Simulation summary

Within MS-PBEl, Ti4N3 [Cmmm, no. 65] is found to have a DOS near EF (about ±0.2 eV) of 0.497 states/eV per atom.

VInAsF6 [P3, no. 143] was studied in r²SCAN (remark: doubtful: two programs disagree under PBEsol), where its average volume per atom equals 20.0 Å3/atom.

Within PBEsol, ZrNbGe2Sb2 [P4mm, no. 99] (under biaxial strain of -3% in the (001) plane) (remark: without LO-TO splitting) is found to have a highest Γ-point phonon frequency of 250 cm⁻¹.

Hg4ZnSe2Te3 [Imm2, no. 44] (shear strain of +1.5% between the [001] and [010] directions) was studied in r²SCAN (remark: without LO-TO splitting), where its highest Γ-point phonon frequency equals 179 cm⁻¹.